Computed values

| Compound | Space group | Case | Theory | Remark | Result | experimental value |
|---|---|---|---|---|---|---|
| Sr₂In₂Bi₂As | C2/m, No. 12 | lead atom occupying a bismuth lattice site, 1 out of 8 | r²SCAN | - | length of lattice vector a 12.94 Å; length of lattice vector b 4.333 Å; c 8.532 Å; average distance from the dopant site to its 7 nearest neighbors 3.388 Å; per-atom volume change ΔV/V0 -0.166 % | - |
| orthorhombic germanium monoselenide | - | manganese atom occupying a germanium lattice site, 1 out of 16 | evGW0@r2SCAN | - | computed largest Eg near the Fermi energy 1.343 eV; computed E_gap (HOMO-LUMO) 1.343 eV | undoped GeSe (Pnma): band gap = 1.08 eV (indirect) |
| ZnMoO4 | C2/c | sheet, 1 layer | rVV10 | - | E_f -1.88 eV per atom | - |
| Ti2In3 | P4/m | - | HSE | - | electronic density of states near the Fermi level (within about 0.4 eV) 0.443 states/eV per atom | - |
| La₂YRh₄Sb₃ | P-4m2, No. 115 | neutral rhodium-site vacancy (site 2 of 3), 30-atom host supercell, chemical potentials taken from the elemental phases | SevenNet-0 (machine-learned potential) | - | formation energy 0.78 eV | - |
| Ca₂LaZn₂Ga₂ | R-3m, No. 166 | (11-20) slab, 4.4 Å thick film | r²SCAN | - | work function Φ 3.12 eV | - |
| MgGa₂Al₂ | I4/mmm, No. 139 | (100) slab, 8.2 Å thick film | HISS | doubtful | electronic density of states near the Fermi level (within about 0.2 eV) 0.289 states/eV per atom | - |
| CaIrSn₃ | I4mm, No. 107 | neutral iridium-on-calcium antisite defect, 25-atom host supercell, chemical potentials taken from the elemental phases | r²SCAN | - | formation energy 3.18 eV | - |
| Mg6Pt5Au | P2/m | Sn substituting for Mg (next to 2 Au, 4 Mg and 6 Pt), 1 in 12 | HSE | - | substitutional energy 0.97 eV | - |
| Ta5Se8 | C2/m | Cl substituting for Se (site 1 of 3), 1 in 16 | HSE12s | - | electronic density of states near the Fermi level (within about 0.4 eV) 0.371 states/eV per atom | - |
| MnCoTe₂ | P-4m2, No. 115 | two-dimensional crystal, number of layers: 1 | rVV10+SOC | doubtful: the cells may be in different spin or electronic states, so their differences needn't come from the stated change | work function Φ 4.54 eV | - |
| Zr2NbTe6 | C2/m | sheet, 1 layer | HISS | - | electronic density of states near the Fermi level (within about 0.2 eV) 0.350 states/eV per atom | - |
| YLuO₃ | R-3, No. 148 | (0001) slab, 14.9 Å thick film | HSE | - | ionisation energy 4.33 eV | - |
| Cr3GaC | Cmcm | (110) surface, 10.9 Å film | GGA-PBEsol | - | work function Φ 3.90 eV | - |
| SrBi₂SnO₆ | R3, No. 146 | neutral oxygen interstitial, periodic cell with 30 atoms | r²SCAN | - | largest displacement of a host atom 0.846 Å | - |
| MgLaIrSi₂ | I-4m2, No. 119 | (100) slab, 8.2 Å thick film | vdW-DF2 | doubtful: it includes the strain energy of another functional's geometry | E_surf 1.23 J/m2 | - |
| NpCuPO | P4/nmm | neutral O vacancy, 32-atom cell | HSE | - | net spin magnetisation per cell 25.96 μB; largest local spin magnetic moment μ_spin 2.771 μB | - |
| Mn₃Sb₂ | R-3m, No. 166 | (10-11) slab, 13.4 Å thick film | r²SCAN | doubtful | work function Φ 4.34 eV | - |
| BaSrZnP₂ | Cmc2₁, No. 36 | (100) slab, 8.5 Å thick film | HSE | - | computed band-gap energy 1.27 eV | - |
| IrInO₄ | I4₁md, No. 109 | (110) slab, 9.3 Å thick film | optB88-vdW | doubtful: it includes the strain energy of another functional's geometry | E_surf 1.29 J/m2 | - |
| K₂Pb₂Ge₂O₇ | P-3, No. 147 | (10-10) slab, 15.0 Å thick film | GGA-PBEsol | - | E_surf 0.58 J/m2 | - |
| Sr₃In₂P₄ | Pnnm, No. 58 | thallium atom occupying an indium lattice site, dopant: Tl, 12.5% | HSE | - | computed largest Eg near the Fermi energy 1.189 eV; computed E_gap (HOMO-LUMO) 1.189 eV | - |
| CaYPTe | R3m, No. 160 | - | GGA-PBEsol | - | C44 46.21 GPa; Voigt-Reuss-Hill Poisson ratio ν_VRH 0.228; longitudinal wave speed cL in a polycrystal 4.981 km s⁻¹; speed of sound (shear waves, polycrystal) 2.955 km s⁻¹; ΘD (elastic) 327.6 K | - |
| K₄LiCuAsSb | Cm, No. 8 | - | PET-OMat-S (machine-learned potential) | - | speed of sound (shear waves, polycrystal) 1.863 km s⁻¹; ΘD (elastic) 194.1 K | - |